First-principles data

With HSE06, we obtain for titanium orthosilicate in #88 a calculated VBM–CBM gap of 4.12 eV. Calculations on Ti8In in #139 with HSE06 yield a DOS near E_F (about ±0.2 eV) of 0.561 states/eV per atom. With r2SCAN, we obtain for the Rh_{Hf} defect in hafnon (hafnium silicate) (1 of 8 replaced) a calculated largest energy gap near the Fermi level of 2.637 eV and a calculated ε(lowest unoccupied) − ε(highest occupied) of 0.637 eV. Measurements on undoped HfSiO4 (amorphous) find a band gap of 6.0 eV. Calculations on Mg substituting for Ti in half-Heusler TiPtGe in F-43m (1 in 8) with r2SCAN yield a lattice parameter a of 5.965 angstrom, a mean dopant–neighbour distance over the 4 closest atoms of 2.648 angstrom and a relative change in volume per atom of 0.786 %. Calculations on the (001) surface of MgTaGe in P4/nmm (14.0 Å film) with LDA yield a work function φ of 4.15 eV. Calculations on a sheet of ZrTeSe4 in P2/m (1 layer) with r2SCAN+D3(BJ) yield a cleavage energy E_cl of 0.32 J/m2. With r2SCAN+D3(BJ), we obtain for AsP3Te6 in #8 (remark: doubtful: so small a gap may close between the k-points) a calculated VBM–CBM gap of 0.06 eV. With HISS, we obtain for the Ca6PdAu5 (010) surface in #65 (7.5-Å-thick slab) a calculated VBM–CBM gap of 0.00 eV.